Computed values

[r2SCAN] Mg2In (P-62m, #189), spin-orbit: if heavy: phonon-limited resistivity at 300 K along the most conductive direction (r2SCAN, with any spin-orbit correction) = 9.63 μΩ·cm, resistivity along the most resistive direction divided by that along the least resistive (r²SCAN, any spin-orbit correction included) = 1.65, phonon-limited resistivity at 77 K from the Ziman formula (r2SCAN, including any spin-orbit correction) = 2.55 μΩ·cm, (1/ρ)(dρ/dT) of the phonon-limited resistivity at 300 K in r2SCAN with any SOC correction = 0.351 % per K, electron mean free time in the Drude model at 300 K = 9.8 fs, intraband plasma energy at the r2SCAN level = 6.18 eV
[r2SCAN] SrAgAl3 (I4mm, #107), spin-orbit: if heavy: phonon-limited resistivity at 300 K along the most conductive direction (r2SCAN, with any spin-orbit correction) = 11.64 μΩ·cm, resistivity along the most resistive direction divided by that along the least resistive (r²SCAN, any spin-orbit correction included) = 1.25, ρph(77 K) from Ziman's resistivity formula = 1.82 μΩ·cm, (1/ρ)(dρ/dT) of the phonon-limited resistivity at 300 K in r2SCAN with any SOC correction = 0.371 % per K, Drude momentum relaxation time of electrons at 300 K in r2SCAN, with any spin-orbit coupling correction included = 13.1 fs, plasma frequency (r2SCAN, with any SOC correction) = 5.47 eV
[r2SCAN] Mg4RhCu (I422), spin-orbit: if heavy: phonon-limited resistivity at 300 K along the most conductive direction (r2SCAN, with any spin-orbit correction) = 13.65 μΩ·cm, resistivity along the most resistive direction divided by that along the least resistive (r²SCAN, any spin-orbit correction included) = 1.50, phonon-limited resistivity at 77 K from the Ziman formula (r2SCAN, including any spin-orbit correction) = 2.37 μΩ·cm, (1/ρ)(dρ/dT) of the phonon-limited resistivity at 300 K in r2SCAN with any SOC correction = 0.366 % per K, electron mean free time in the Drude model at 300 K = 31.2 fs, intraband plasma energy at the r2SCAN level = 3.19 eV
[r2SCAN] Na3MgAs (P4/nmm, #129): phonon-limited resistivity at 300 K along the most conductive direction (r2SCAN, with any spin-orbit correction) = 10.86 μΩ·cm